First-principles data

compound	space group	case	functional	mean CLTE, 300 K to 1800 K (MD, universal potential) [ppm/K]
monoclinic La6As5Se	C2/m, monoclinic	temperature: 1800	PET-MAD, by classical dynamics	12.1